We ran r2SCAN meta-GGA on cubic copper (Fm-3m) (stretched along [100], otherwise unconstrained) (remark: past the first instability in r2SCAN) and found that its true stress σ at a tensile strain of 10% is 10.6 GPa, its true stress σ at a tensile strain of 12.5% is 13.4 GPa, its true stress σ at a tensile strain of 15% is 16.2 GPa, its true stress σ at a tensile strain of 17.5% is 18.8 GPa, its true stress σ at a tensile strain of 20% is 21.0 GPa and its true stress σ at a tensile strain of 22.5% is 23.1 GPa.
We ran r2SCAN meta-GGA on MoSi2 (I4/mmm) (C11b structure, under a constant hydrostatic pressure of 4 GPa, in tension along [001], other stresses relaxed, stress and strain counted from the hydrostatic state) (remark: past the first instability in r2SCAN) and found that its true stress σ at a tensile strain of 12.5% is 37.9 GPa, its true stress σ at a tensile strain of 15% is 40.4 GPa, its true stress σ at a tensile strain of 17.5% is 41.6 GPa, its true stress σ at a tensile strain of 20% is 41.6 GPa and its true stress σ at a tensile strain of 22.5% is 40.5 GPa.
When cubic ruthenium aluminide (Pm-3m) (stretched along [110], otherwise unconstrained) is calculated with DFT (PBEsol) (remark: past the first instability in r2SCAN), the true stress σ at a tensile strain of 17.5% is 34.2 GPa, the true stress σ at a tensile strain of 20% is 36.1 GPa, the true stress σ at a tensile strain of 22.5% is 37.4 GPa, the true stress σ at a tensile strain of 25% is 38.0 GPa, the true stress σ at a tensile strain of 27.5% is 38.1 GPa and the true stress σ at a tensile strain of 30% is 37.8 GPa.
When cubic indium(III) phosphide (F-43m) (constant hydrostatic P = 4 GPa, tension ∥ [111], other σij relaxed, σ and ε referenced to the state under P alone) is calculated with r2SCAN meta-GGA, the true stress σ at a tensile strain of 1% is 1.19 GPa, the true stress σ at a tensile strain of 2.5% is 3.00 GPa, the true stress σ at a tensile strain of 5% is 5.97 GPa, the true stress σ at a tensile strain of 7.5% is 8.92 GPa, the true stress σ at a tensile strain of 10% is 11.6 GPa and the true stress σ at a tensile strain of 12.5% is 14.0 GPa.
When CoSi2 (Fm-3m) (fluorite-type structure, in tension along [221], other stresses relaxed) is calculated with RPBE (remark: the structure may change to another form before the highest stress), the true stress σ at a tensile strain of 8.1% is 10.8 GPa, the true stress σ at a tensile strain of 8.8% is 11.0 GPa, the true stress σ at a tensile strain of 9.4% is 11.1 GPa, the true stress σ at a tensile strain of 10% is 11.4 GPa, the true stress σ at a tensile strain of 12.5% is 15.5 GPa and the true stress σ at a tensile strain of 15% is 19.3 GPa.
When an ordered alloy with boron at a site fraction x = 1/8 on the aluminum sublattice of aluminum nitride (P6_3mc) (wurtzite, charge-neutral Al7BN8 supercell, space group P3m1, uniaxial tension along [0001], other stress components relaxed) is calculated with RPBE, the true stress σ at a tensile strain of 1% is 3.30 GPa, the true stress σ at a tensile strain of 2.5% is 8.36 GPa, the true stress σ at a tensile strain of 5% is 16.6 GPa, the true stress σ at a tensile strain of 6.2% is 20.2 GPa, the true stress σ at a tensile strain of 7.5% is 23.6 GPa and the true stress σ at a tensile strain of 8.1% is 24.5 GPa.
We ran DFT (PBEsol) on rhombohedral lithium tantalate (R3c) (LiNbO3-type, uniaxial tension along [2-1-10], other stress components relaxed) and found that its true stress σ at a tensile strain of 1% is 1.98 GPa, its true stress σ at a tensile strain of 2.5% is 4.97 GPa, its true stress σ at a tensile strain of 5% is 9.27 GPa, its true stress σ at a tensile strain of 6.2% is 11.0 GPa, its true stress σ at a tensile strain of 7.5% is 12.1 GPa and its true stress σ at a tensile strain of 8.7% is 12.1 GPa.
We ran DFT (PBEsol) on CdTe (F-43m) (in tension along [100], other stresses relaxed) and found that its true stress σ at a tensile strain of 1% is 0.25 GPa, its true stress σ at a tensile strain of 2.5% is 0.63 GPa, its true stress σ at a tensile strain of 5% is 1.36 GPa, its true stress σ at a tensile strain of 7.5% is 2.14 GPa, its true stress σ at a tensile strain of 10% is 2.99 GPa and its true stress σ at a tensile strain of 12.5% is 3.89 GPa.
We ran RPBE on an ordered alloy with Mg on 1 of 16 Si sites in Si (Fd-3m) (neutral Si15Mg cell of symmetry F-43m, in tension along [111], other stresses relaxed) and found that its true stress σ at a tensile strain of 15% is 12.9 GPa, its true stress σ at a tensile strain of 17.5% is 13.3 GPa, its true stress σ at a tensile strain of 18.8% is 13.1 GPa and its true stress σ at a tensile strain of 20% is 12.3 GPa.
We ran r2SCAN meta-GGA on trigonal silicon dioxide (P3_121) (α-quartz structure, uniaxial tension along [0001], all other stress components relaxed) and found that its true stress σ at a tensile strain of 42.5% is 73.6 GPa and its true stress σ at a tensile strain of 45% is 78.4 GPa.
We ran DFT (PBEsol) on cubic molybdenum (Im-3m) (stretched along [100], otherwise unconstrained) and found that its true stress σ at a tensile strain of 12.5% is 30.0 GPa, its true stress σ at a tensile strain of 13.8% is 29.4 GPa and its true stress σ at a tensile strain of 15% is 28.0 GPa.
When cubic iridium (Fm-3m) (stretched along [221], otherwise unconstrained) is calculated with DFT (PBEsol) (remark: past the first instability in r2SCAN), the true stress σ at a tensile strain of 7.5% is 33.4 GPa, the true stress σ at a tensile strain of 8.8% is 35.4 GPa, the true stress σ at a tensile strain of 10% is 36.6 GPa, the true stress σ at a tensile strain of 10.6% is 36.7 GPa, the true stress σ at a tensile strain of 11.2% is 36.6 GPa and the true stress σ at a tensile strain of 11.9% is 35.8 GPa.
When rhombohedral aluminum oxide (R-3c) (α-Al2O3 structure type, uniaxial deformation normal to the (11-20) plane, no Poisson relaxation) is calculated with RPBE (remark: past the first instability in r2SCAN), the true stress σ at a tensile strain of 15% is 33.6 GPa and the true stress σ at a tensile strain of 18% is 32.5 GPa.
When W (Im-3m) (in uniaxial strain normal to (110), lateral lattice held) is calculated with DFT (PBEsol), the true stress σ at a tensile strain of 18% is 50.7 GPa and the true stress σ at a tensile strain of 21% is 53.3 GPa.
When cubic silicon carbide (F-43m) (stretched along [111], otherwise unconstrained) is calculated with DFT (PBEsol), the true stress σ at a tensile strain of 1% is 5.27 GPa, the true stress σ at a tensile strain of 2.5% is 12.7 GPa, the true stress σ at a tensile strain of 5% is 24.0 GPa, the true stress σ at a tensile strain of 7.5% is 33.5 GPa, the true stress σ at a tensile strain of 10% is 40.9 GPa and the true stress σ at a tensile strain of 12.5% is 45.9 GPa.
When tetragonal tantalum trialuminide (I4/mmm) (D022 structure, in tension along [001], other stresses relaxed) is calculated with r2SCAN meta-GGA, the true stress σ at a tensile strain of 15% is 29.0 GPa.